Simulation summary

## orthorhombic CdHg₂Zn₃S₆ (Pmm2, no. 25)
GLLB-SC results
computed Eg (direct): 1.749 eV

## monoclinic Sc₃Br₂ClI₆ (Cm, no. 8)
vdW-DF3-opt2 results
atomic volume: 41.2 Å³/atom

## trigonal SrLaIr₂P₂ (P3̄m1, no. 164)
DFT-PBEsol results
remark: without LO-TO splitting
highest phonon wavenumber at q = 0 (without LO–TO splitting): 342 cm-1

## tetragonal NbRhAl₂ (P4/mmm, no. 123)
DFT (r2SCAN) results
remark: without LO-TO splitting
highest phonon wavenumber at q = 0 (without LO–TO splitting): 382 cm-1